Calculated properties

Crystal  Case  Method  Remark  Result
alpha-cristobalite SiO2 (101) surface, single silanol coverage 4.9 /nm²  reaction O-H* + HfCp(NMe2)3 → O-Hf(NMe2)3* + CpH (first ligand exchange), 1.63 nm² simulation cell  ωB97M-V//r2SCAN+rVV10  not checked against measurements; includes a rearrangement after desorption; other bonds change too  desorption energy E_des (gaseous product) -0.70 eV
hydrogen-passivated silicon (001) 2×1 surface at +3.0% strain parallel to the surface  reaction H* + H* → H2(g) (recombinative desorption; both atoms leave one Si atom) with both atoms from the first of two neighbouring top atoms that aren't dimerised (SiH-H and SiH-H), 2.51 nm² simulation cell  HSE06-D3(BJ)//r2SCAN+rVV10  not checked against measurements; includes a rearrangement after desorption  desorption energy E_des (gaseous product) -0.02 eV
β-Si3N4(0001) with 6.0 NH2 and 6.0 NH per nm²  reaction N-H* + Sn(NMe2)4 → N-Sn(NMe2)3* + HNMe2 (first ligand exchange), 1.50 nm² cell  RPBE//r2SCAN+rVV10  not checked against measurements; includes a rearrangement after desorption  desorption energy E_des (gaseous product) -1.48 eV
F-terminated m-ZrO2(-111) (18.0 F nm⁻²)  ligand transfer F* + Hhfac → hfac* + HF, which hands hfac to a top Zr atom (originally bonded to 5 F and 3 O), in-plane supercell area: 1.33 nm2  ωB97M-V//r2SCAN+rVV10  not checked against measurements; includes a rearrangement after desorption; the starting site has a lower form; the surface is metastable, as it has a lower form  desorption energy of the product molecule -0.53 eV